Calculated properties

Formula; Symmetry; System; measured; Functional; Remark; Result
wurtzite MgTe; P63mc; (11-20) surface, 13.8 Å film; -; r2SCAN; -; γ_surf 0.35 J m-2
ordered AlP0.5As0.5; R3m; -; -; PBEsol0; -; theoretical electronic band gap 2.77 eV
LuIn3(111); Pm-3m; 5.2 Å slab; -; r2SCAN; doubtful: it includes the strain energy of another functional's geometry; γ_surf 0.79 J m-2
zinc-blende InP(110); F-43m; 12.5 Å slab; ionisation energy 5.69 eV (zincblende, (110) face, 300 K, photoemission); HSE06@PBE; -; valence band maximum below the vacuum level 5.58 eV
Hf4ZrTiN6; Cm; -; -; LAK; doubtful: it includes the strain energy of another functional's geometry; heat of formation -1.81 eV atom⁻¹
CoPd(11-20); R-3m; 9.4 Å slab; bulk Pd0.5Co0.5 (alloy): band gap 0 eV (metallic, no gap); optB86b-vdW; -; theoretical electronic band gap 0.00 eV
HfTaS2Te2; P2/m; -; -; PBE+D3(BJ); -; "cell parameter a 6.193 Å; lattice parameter b 3.541 Å; cell length c 6.415 Å; volumetric mass density 8.043 g cm⁻³; mean nearest-neighbor separation 2.598 Å; angle β between the conventional lattice vectors a and c 95.04 degrees"
Ca3MgSi2; Pn-3m; -; -; MACE-MPA-0+D3(BJ) (machine-learned potential); -; volume 27.1 Å3/atom
spinel MgAl2S4; -; -; -; PBE; -; orientationally averaged electronic relative permittivity εr,∞ 5.551
Sc2AlGaO6; R3; -; -; MACE-MPA-0+D3(BJ) (machine-learned potential); -; heat of formation -3.18 eV atom⁻¹
InGaPAs; R3m; Ge substituting for P, 1 in 7; -; PBE; -; substitution energy E_sub 1.56 eV
ZrS2; P21/c; -; ZrS2 (hexagonal, P-3m1): formation enthalpy -577.4 kJ/mol (298 K); PET-MAD-S 1.6 (machine-learned potential); -; heat of formation -1.77 eV atom⁻¹
ordered Cs0.5Rb0.5Cl; P4/mmm; -; -; PBEsol; -; volume 38.4 Å3/atom
NiPdGeSi; Pm; -; -; RPBE; -; heat of formation -0.32 eV atom⁻¹
tetragonal scheelite BiVO4(001); -; 11.6 Å slab; -; HSE03; -; valence band maximum below the vacuum level 7.89 eV
ThCo2Si2(100); I4/mmm; 8.0 Å slab; -; rVV10; doubtful: it includes the strain energy of another functional's geometry; γ_surf 1.84 J m-2
WMo3N2; Imm2; (100) surface, 6.3 Å film; -; RPBE; -; E_vac − EF 3.49 eV
Cd5HgS6; Pm; neutral S-site vacancy (site 4 of 6), 24 atoms per supercell; -; HSE06@PBE; -; "theoretical max. energy gap near EF 2.253 eV; theoretical energy gap between occupied and unoccupied states 2.253 eV"
Sn2Pb2Si4C5Ge3; Pm; -; -; optB86b-vdW; doubtful: it includes the strain energy of another functional's geometry; ΔH_mix relative to Sn4Si4C5Ge3 (Pm) and Pb4Si4C5Ge3 (Pm) -18.04 meV/atom
Sr2PdO3(001); Immm; 19.1 Å slab; -; PBE; doubtful: it includes the strain energy of another functional's geometry; γ_surf 0.59 J m-2
W6RhPt; P4/mmm; Pt-site Ga, 1 out of 4; -; MACE-MPA-0 (machine-learned potential); -; substitution energy E_sub 0.63 eV
HfSSe; P3m1; ultrathin sheet, 2 layers thick; -; HSE06; -; theoretical electronic band gap 1.35 eV
CaMg3Se4; Pm-3m; -; -; SevenNet-0 (machine-learned potential); -; heat of formation -1.38 eV atom⁻¹
GaAl2PAs2; P3m1; neutral Ga-site vacancy, 24 atoms per supercell; -; r2SCAN; doubtful; total spin magnetic moment of the cell 0.924 Bohr magnetons
Nb2SiC; P4/mmm; -; -; PBE; -; volume 14.2 Å3/atom
FePtNi2; Pmmm; -; -; EAM (force field); -; "G_VRH 56.72 GPa; E_Hill 154.6 GPa; ν_VRH 0.363; isotropic aggregate VP 4.458 km s⁻¹; transverse acoustic velocity vT in polycrystalline form 2.069 km s⁻¹; Debye temperature derived from elastic moduli 307.0 K"
In3Al2As4Sb(010); Cm; 8.5 Å slab; -; PBEsol; -; theoretical electronic band gap 1.00 eV
Hf2Ti2N4Br3Cl; Pm; -; -; optB88-vdW; -; theoretical electronic band gap 1.22 eV
CsKAgGaF6; F-43m; Cs-site Ba, 1 out of 4; -; PBE+D3(BJ); doubtful: it includes the strain energy of another functional's geometry; substitution energy E_sub -1.46 eV
HfTaNbC3(010); Imm2; 4.5 Å slab; -; WC; doubtful: it includes the strain energy of another functional's geometry; γ_surf 2.08 J m-2
CdZrN2; R-3m; neutral Cu interstitial, 28-atom cell; -; PBEsol; -; largest atomic shift in the host crystal 0.480 Å
ZrSn3O8; I-42m; -; -; rigid-ion Morse (force field); doubtful: the cell and its end members may not have kept one structure; ΔH_mix relative to SnO2 (P42/nmc) and ZrO2 (P42/nmc) 21.01 meV/atom